When gaseous Ru(dmbd)(CO)⁻ (doublet, anion of: carbonyl(2,3-dimethylbutadiene)ruthenium) is calculated with ωB97X-D3(BJ), the zero-point energy is 4.073 eV. When an O vacancy near the interface of amorphous Al2O3 on bixbyite In2O3(001) (2.4 Å into the bixbyite In2O3 from interface 1, at a site bonded to 4 In) is calculated with HSE (remark: one site in one model), the net spin moment (charge state +1) is 1 μB, the shortest distance across the vacancy, In-In (charge state +1) is 3.54 Å and the largest Hirshfeld spin of one atom, on In (charge state +1) is 0.16 μB.